DFT results

orthorhombic ZnGeN2 [Pna21] | NEVPT2 | position of the ⁴A_2(⁴F) → ⁴T_1(⁴F) band of Co²⁺ 0.95 eV | ⁴T1(P) crystal-field transition energy of divalent cobalt 2.45 eV
CdSiP₂ [Pna2₁] | NEVPT2 | position of the ⁴A_2(⁴F) → ⁴T_1(⁴F) band of Co²⁺ 0.9 eV | ⁴T1(P) crystal-field transition energy of divalent cobalt 2.37 eV
CuHgSiPS₂ [P2₁] | NEVPT2 | position of the ⁴A_2(⁴F) → ⁴T_1(⁴F) band of Co²⁺ 0.91 eV | ⁴T1(P) crystal-field transition energy of divalent cobalt 2.37 eV
Cu₆Hg₃As₄S₁₂ [R3] | NEVPT2 | position of the ⁴A_2(⁴F) → ⁴T_1(⁴F) band of Co²⁺ 0.81 eV | ⁴T1(P) crystal-field transition energy of divalent cobalt 2.34 eV
zincite (ZnO) | NEVPT2 | position of the ⁴A_2(⁴F) → ⁴T_1(⁴F) band of Co²⁺ 0.89 eV | ⁴T1(P) crystal-field transition energy of divalent cobalt 2.46 eV